First-principles data

According to LDA, CaCdSi2O6 [C2/c, monoclinic] has a hole effective mass (harmonic mean over directions) of 2.254 mₑ, a VRH shear modulus G of 46.07 GPa, an isotropic Young's modulus in the Voigt–Reuss–Hill (VRH) scheme of 122.1 GPa, a νH of 0.325 and a longitudinal wave velocity of the polycrystalline aggregate of 6.436 km s⁻¹.

At the PBE level, Ga3AlP4 [Cm] (+3% biaxial strain in the (001) plane) shows a hole effective mass (harmonic mean over directions) of 0.240 mₑ, an energy relative to the unstrained structure of 17.00 meV/atom and an average in-plane stress (tensile positive) of 4.183 GPa.